Computed values

crystal, symmetry, system, method, remark, result, measured
TiIr, P4/mmm, -, PBEsol, -, electronic density of states near the Fermi level (within about 0.2 eV) 0.979 states/eV per atom; mean magnitude of the group velocity on the Fermi surface 4.312 10⁵ m/s; relative energy E_rel (reference: Cmmm structure) 18.63 meV per atom, -
Li3SbS4, P-43m, "(001) in-plane biaxial strain of +1%, no out-of-plane cell relaxation", SCAN+rVV10, -, computed min. direct gap 1.563 eV, -
IrAg7, Fm-3m, "(001) in-plane biaxial strain of +3%, no out-of-plane cell relaxation", r2SCAN, -, mean NN distance 2.914 Å; minimum distance from Ir to its nearest neighbors 2.914 Å; maximum first-shell Ir–neighbour separation r_max 2.957 Å, -
zinc-blende CuBr, -, pressure: 1.5 GPa, MS0, -, computed electronic band gap 0.90 eV, "CuBr (zincblende, F-43m) at ambient pressure: band gap = 2.98 eV"
CaO, -, "(111) in-plane biaxial strain of +1.6%, no out-of-plane cell relaxation", r2SCAN+D3(BJ)-ATM, -, computed min. direct gap 4.556 eV, "unstrained CaO (NaCl type, Fm-3m): smallest direct gap = 6.88 eV (single crystal, 2 K, direct gap at X point)"
ferroelectric LiNbO3, -, +2.4% axial strain in the [0001] direction, PBEsol, -, "lowest optical phonon frequency at Γ (imaginary shown as negative) 149.5 cm⁻¹; average κ_L at 300 K 3.834 W m⁻¹ K⁻¹; κ_ph(300 K) perpendicular to the c axis 3.409 W m⁻¹ K⁻¹; lattice thermal conductivity parallel to c (300 K) 4.684 W m⁻¹ K⁻¹; isotopically pure lattice thermal conductivity κ_pure at 300 K, averaged over x, y and z 3.839 W m⁻¹ K⁻¹", "unstrained LiNbO3 (R3c): thermal conductivity = 4.6 W/(m K), thermal conductivity = 4.5 W/(m K) (single crystal, in the basal plane, 300 K), thermal conductivity = 4.4 W/(m K) (single crystal, along c, 300 K)"
YHfPdCu, F-43m, -, optB88-vdW, -, electronic density of states near the Fermi level (within about 0.2 eV) 0.818 states/eV per atom; mean magnitude of the group velocity on the Fermi surface 3.442 10⁵ m/s, -
La3P2S, P-3m1, -, HSE06, -, average volume per atom 26.8 A^3/atom, -
NbPd2Al, P4/mmm, -, r2SCAN+rVV10, -, electronic density of states near the Fermi level (within about 0.2 eV) 0.565 states/eV per atom; mean magnitude of the group velocity on the Fermi surface 4.927 10⁵ m/s; direction-averaged ω_p 5.903 eV; in-plane Drude plasma frequency 6.351 eV; Drude plasma frequency for light polarized along c 4.885 eV; mean ρ_0 × λ over crystal directions 9.223 10⁻¹⁶ Ω m², -
HfZrCoNi, Amm2, -, r2SCAN+rVV10, -, average volume per atom 15.8 A^3/atom, -
ordered Ta0.5Nb0.5Ru, Imma, -, SCAN, doubtful: it includes the strain energy of another functional's geometry, excess enthalpy over a mechanical mixture of Cmmm TaRu and Cmmm NbRu 0.547 meV per atom, -
K2CdCl2Br2, I4/mmm, -, PBE0, -, lowest optical phonon frequency at Γ (imaginary shown as negative) 30.27 cm⁻¹, -